crystal	symmetry	case	theory	remark	result
m-HfO$_{2}$	-	Fe interstitial, charge +3, spin 3/2, about Ci symmetry, nucleus: O with 1 Fe at 1.81 Å and 3 Hf at 2.19 to 2.29 Å, 1.81 Å from the atom with the most spin, mean of 2 alike	r2SCAN on HSE06 geometries	in a test radical the isotropic part was over 25% off the all-electron value	¹⁷O hyperfine coupling (A$_{xx}$ + A$_{yy}$ + A$_{zz}$)/3 -5.13 MHz; electron–nuclear dipolar coupling constant T for ¹⁷O (A∥ = A$_{iso}$ + 2T) 3.43 MHz
alpha-quartz SiO2	P3221	Al on Si's site next to interstitial H, charge -1, spin 1/2, about C1 symmetry, nucleus: O with 1 Si at 1.57 Å and 1 Al at 1.73 Å, 2.42 Å from the atom with the most spin	DD-PBE0 on HSE06 geometries	this charge is never the stable one	¹⁷O hyperfine coupling (A$_{xx}$ + A$_{yy}$ + A$_{zz}$)/3 -12.0 MHz; electron–nuclear dipolar coupling constant T for ¹⁷O (A∥ = A$_{iso}$ + 2T) -5.41 MHz; C$_{Q}$(¹⁷O) -3.77 MHz; spin-up minus spin-down electron count in the atom's Voronoi cell 0.027 electrons